{"compound": "CoSc2VN4", "space_group": "#63", "method": "r²SCAN", "crystallographic density D_x [g/cm³]": 5.22, "E_hull (compound itself excluded from the hull) [meV/atom]": 322, "cohesive energy (E_coh) [eV atom⁻¹]": 5.68, "density of states at the Fermi energy [per eV per atom]": 0.28}
{"compound": "Ta4N", "space_group": "#70", "system": "without spin polarization", "method": "r²SCAN", "crystallographic density D_x [g/cm³]": 15.85, "cohesive energy (E_coh) [eV atom⁻¹]": 7.95, "density of states at the Fermi energy [per eV per atom]": 0.513}
{"compound": "Cu5Sc2AlF24", "space_group": "P2/m", "method": "r2SCAN+U", "crystallographic density D_x [g/cm³]": 2.84, "E_hull (compound itself excluded from the hull) [meV/atom]": 33}
{"compound": "Mn5SiO12", "space_group": "P-1", "method": "r2SCAN+U", "crystallographic density D_x [g/cm³]": 5.08, "E_hull (compound itself excluded from the hull) [meV/atom]": 29}
{"compound": "NaReSiO6", "space_group": "#2", "method": "r²SCAN", "crystallographic density D_x [g/cm³]": 4.09, "E_hull (compound itself excluded from the hull) [meV/atom]": 32, "cohesive energy (E_coh) [eV atom⁻¹]": 5.67}
{"compound": "Ca2CuSb", "space_group": "#225", "method": "r2SCAN+rVV10", "crystallographic density D_x [g/cm³]": 4.41, "cohesive energy (E_coh) [eV atom⁻¹]": 3.45, "density of states at the Fermi energy [per eV per atom]": 0.025}
{"compound": "Au2Sc2SnS4", "space_group": "#12", "method": "r2SCAN+rVV10", "crystallographic density D_x [g/cm³]": 6.48, "E_hull (compound itself excluded from the hull) [meV/atom]": 55, "cohesive energy (E_coh) [eV atom⁻¹]": 4.83, "density of states at the Fermi energy [per eV per atom]": 0.09}
{"compound": "Mo3GaC2", "space_group": "P-6m2", "method": "r²SCAN", "crystallographic density D_x [g/cm³]": 8.69, "E_hull (compound itself excluded from the hull) [meV/atom]": 50, "cohesive energy (E_coh) [eV atom⁻¹]": 5.94, "density of states at the Fermi energy [per eV per atom]": 0.42}
{"compound": "W2N3", "space_group": "#193", "method": "r²SCAN", "crystallographic density D_x [g/cm³]": 12.63, "cohesive energy (E_coh) [eV atom⁻¹]": 6.63, "density of states at the Fermi energy [per eV per atom]": 0.03}
{"compound": "GaTi3N4", "space_group": "R3m", "method": "r²SCAN", "crystallographic density D_x [g/cm³]": 5.60, "E_hull (compound itself excluded from the hull) [meV/atom]": 113, "cohesive energy (E_coh) [eV atom⁻¹]": 6.01, "density of states at the Fermi energy [per eV per atom]": 0.24}
{"compound": "Ti2Se5", "space_group": "#11", "method": "r2SCAN+rVV10", "crystallographic density D_x [g/cm³]": 5.28, "E_hull (compound itself excluded from the hull) [meV/atom]": 8, "cohesive energy (E_coh) [eV atom⁻¹]": 4.44, "density of states at the Fermi energy [per eV per atom]": 0.05}
{"compound": "Cs5ZrTiF13", "space_group": "#156", "method": "r²SCAN", "crystallographic density D_x [g/cm³]": 3.77, "E_hull (compound itself excluded from the hull) [meV/atom]": 43, "cohesive energy (E_coh) [eV atom⁻¹]": 4.77}
{"compound": "GeWTe3", "space_group": "P-1", "method": "r2SCAN+rVV10", "crystallographic density D_x [g/cm³]": 7.68, "E_hull (compound itself excluded from the hull) [meV/atom]": 10, "cohesive energy (E_coh) [eV atom⁻¹]": 4.08, "density of states at the Fermi energy [per eV per atom]": 0.07}
{"compound": "Cs8Na2Pb2(N3)S6", "space_group": "#2", "method": "r²SCAN", "crystallographic density D_x [g/cm³]": 3.92, "cohesive energy (E_coh) [eV atom⁻¹]": 3.12}
{"compound": "SnGeC", "space_group": "P-3", "method": "r²SCAN", "crystallographic density D_x [g/cm³]": 5.06, "E_hull (compound itself excluded from the hull) [meV/atom]": 48, "cohesive energy (E_coh) [eV atom⁻¹]": 4.87, "density of states at the Fermi energy [per eV per atom]": 0.02}
{"compound": "Ti5Co2Pd13", "space_group": "#123", "method": "r²SCAN", "crystallographic density D_x [g/cm³]": 10.04, "E_hull (compound itself excluded from the hull) [meV/atom]": 33, "cohesive energy (E_coh) [eV atom⁻¹]": 4.87, "density of states at the Fermi energy [per eV per atom]": 0.27}
{"compound": "Zr7CN8", "space_group": "P-1", "method": "r²SCAN", "crystallographic density D_x [g/cm³]": 5.82, "E_hull (compound itself excluded from the hull) [meV/atom]": 145, "cohesive energy (E_coh) [eV atom⁻¹]": 6.98}
{"compound": "CaSn2", "space_group": "R-3m", "method": "r²SCAN", "crystallographic density D_x [g/cm³]": 4.88, "E_hull (compound itself excluded from the hull) [meV/atom]": -48, "cohesive energy (E_coh) [eV atom⁻¹]": 3.42, "density of states at the Fermi energy [per eV per atom]": 0.17}
{"compound": "Pt2Se", "space_group": "#115", "method": "r2SCAN+rVV10", "crystallographic density D_x [g/cm³]": 13.18, "E_hull (compound itself excluded from the hull) [meV/atom]": 105, "cohesive energy (E_coh) [eV atom⁻¹]": 5.15, "density of states at the Fermi energy [per eV per atom]": 0.55}
{"compound": "Co4Pd", "space_group": "#87", "method": "r2SCAN+rVV10", "crystallographic density D_x [g/cm³]": 9.79, "E_hull (compound itself excluded from the hull) [meV/atom]": 71, "cohesive energy (E_coh) [eV atom⁻¹]": 4.82, "density of states at the Fermi energy [per eV per atom]": 0.85}
{"compound": "FeScGaAlN4", "space_group": "P21", "method": "r²SCAN", "crystallographic density D_x [g/cm³]": 4.45, "E_hull (compound itself excluded from the hull) [meV/atom]": 143, "cohesive energy (E_coh) [eV atom⁻¹]": 5.30}
{"compound": "BaRh2Si2", "space_group": "#139", "method": "r²SCAN", "crystallographic density D_x [g/cm³]": 6.43, "E_hull (compound itself excluded from the hull) [meV/atom]": 20, "cohesive energy (E_coh) [eV atom⁻¹]": 5.39, "density of states at the Fermi energy [per eV per atom]": 0.23}
{"compound": "Sn2(PO4)Cl", "space_group": "Ama2", "method": "r2SCAN+rVV10", "crystallographic density D_x [g/cm³]": 4.41, "E_hull (compound itself excluded from the hull) [meV/atom]": -14, "cohesive energy (E_coh) [eV atom⁻¹]": 4.79}
{"compound": "Ba2Sc2Te5", "space_group": "#12", "method": "r²SCAN", "crystallographic density D_x [g/cm³]": 5.33, "E_hull (compound itself excluded from the hull) [meV/atom]": 80, "cohesive energy (E_coh) [eV atom⁻¹]": 4.29}
{"compound": "beta-Li3PO4", "space_group": "Pmn21", "method": "r²SCAN", "crystallographic density D_x [g/cm³]": 2.51, "E_hull (compound itself excluded from the hull) [meV/atom]": -151, "cohesive energy (E_coh) [eV atom⁻¹]": 5.02, "experimental value": "density = 2.46 g/cm³ (lithiophosphate, measured specific gravity)"}
{"compound": "Mn3RuGaSb5", "space_group": "#156", "method": "r2SCAN+rVV10", "crystallographic density D_x [g/cm³]": 7.22, "E_hull (compound itself excluded from the hull) [meV/atom]": 76, "cohesive energy (E_coh) [eV atom⁻¹]": 3.60, "density of states at the Fermi energy [per eV per atom]": 0.41}
{"compound": "NbAl2C3", "space_group": "R-3m", "method": "r2SCAN+rVV10", "crystallographic density D_x [g/cm³]": 4.50, "E_hull (compound itself excluded from the hull) [meV/atom]": 79, "cohesive energy (E_coh) [eV atom⁻¹]": 6.51, "density of states at the Fermi energy [per eV per atom]": 0.13}
{"compound": "K2SnTe5", "space_group": "#140", "method": "r²SCAN", "crystallographic density D_x [g/cm³]": 4.84, "E_hull (compound itself excluded from the hull) [meV/atom]": -9, "cohesive energy (E_coh) [eV atom⁻¹]": 2.69, "experimental value": "density = 5.08 g/cm³ (tetragonal, direct density measurement)"}
{"compound": "Fe2Ga3Al5", "space_group": "P21", "method": "r²SCAN", "crystallographic density D_x [g/cm³]": 5.03, "E_hull (compound itself excluded from the hull) [meV/atom]": 24, "cohesive energy (E_coh) [eV atom⁻¹]": 3.72, "density of states at the Fermi energy [per eV per atom]": 0.23}
{"compound": "RhPdSn", "space_group": "#62", "method": "r²SCAN", "crystallographic density D_x [g/cm³]": 11.19, "E_hull (compound itself excluded from the hull) [meV/atom]": -6, "cohesive energy (E_coh) [eV atom⁻¹]": 4.73, "density of states at the Fermi energy [per eV per atom]": 0.58}
{"compound": "Al3VO7", "space_group": "#5", "method": "r²SCAN", "crystallographic density D_x [g/cm³]": 3.80, "E_hull (compound itself excluded from the hull) [meV/atom]": 50, "cohesive energy (E_coh) [eV atom⁻¹]": 6.22}
{"compound": "AlBO3", "space_group": "#15", "method": "r²SCAN", "crystallographic density D_x [g/cm³]": 3.73, "E_hull (compound itself excluded from the hull) [meV/atom]": 48, "cohesive energy (E_coh) [eV atom⁻¹]": 6.57}